Computed values

When hafnium germanate (I-4m2) is calculated with SevenNet-l3i5 (machine-learned potential), the elastic stiffness c44 is 44.21 GPa, the ν_VRH is 0.351, the longitudinal sound velocity v_l (polycrystalline) is 5.909 km/s, the transverse sound velocity v_t of the polycrystalline aggregate is 2.833 km/s and the Debye temperature derived from elastic moduli is 407.1 K. When TiSnS3Se (P3m1) is calculated with MACE-MPA-0+D3(BJ) (machine-learned potential), the elastic stiffness c44 is 9.06 GPa and the ν_VRH is 0.239. When Hf3Zr2O10 (I4/mmm) is calculated with MACE-MPA-0 (machine-learned potential), the elastic stiffness c44 is 48.61 GPa, the ν_VRH is 0.323, the longitudinal sound velocity v_l (polycrystalline) is 6.491 km/s, the transverse sound velocity v_t of the polycrystalline aggregate is 3.317 km/s and the Debye temperature derived from elastic moduli is 495.9 K. We ran PET-OMAD-S (machine-learned potential) on TiMo3 (R-3m) and found that its elastic stiffness c44 is 84.46 GPa, its ν_VRH is 0.355, its longitudinal sound velocity v_l (polycrystalline) is 5.830 km/s, its transverse sound velocity v_t of the polycrystalline aggregate is 2.765 km/s and its Debye temperature derived from elastic moduli is 373.4 K.